Simulation summary

r²SCAN molecular dynamics gives the Si primary knock-on atom (PKA) in disilicon dinitride oxide (sinoite structure, c < b < a, PKA with 3 N and 1 O nearest neighbours, 200 atoms at 0 K, launch direction [-0.32 1 -0.84] lying 36° from the nearest bond, closest pass 1.0 Å to the O atom 3.6 Å ahead, a single trajectory at a recoil energy of 61.6 eV) a closest approach between any oxygen atom and any silicon atom in the cell of 1.38 angstrom and a minimum Si–Si pair separation r_min attained in the simulation box of 1.74 angstrom.